Computed values

TaNi5 (F-43m), Fe substituting for Ni (16-fold site), 1 in 20 | LDA (remark: doubtful: it includes the strain energy of another functional's geometry) | substitution energy 0.64 eV
SC16 GaAs (Pa-3), Ca substituting for Ga, 1 in 16 | r2SCAN | substitution energy -0.62 eV
GaNiV (I4mm, No. 107), (110) surface plane, 3.8 Å film | r²SCAN+rVV10 | density of states within about 0.2 eV of the Fermi energy 0.971 states/eV per atom
Co9NbTa2 (R-3m, No. 166), (0001) surface plane, 12.3 Å film | MACE-MPA-0 (machine-learned potential) | surface energy 2.55 J/m²
N3Y2Zr (P-3m1, No. 164), (10-10) surface plane, 11.6 Å film | HSE06 (remark: doubtful: it includes the strain energy of another functional's geometry) | surface energy 2.27 J/m²
Ge3Nb4W (I4/mcm, No. 140), (100) surface plane, 10.0 Å film | PET-OMat-S (machine-learned potential) | surface energy 2.22 J/m²
P2PdW (P63/mmc, No. 194) | PBEsol | density of states within about 0.4 eV of the Fermi energy 0.290 states/eV per atom
AlRuZr (Cmcm, No. 63), (100) surface plane, 6.1 Å film | r²SCAN+SOC | density of states within about 0.2 eV of the Fermi energy 0.684 states/eV per atom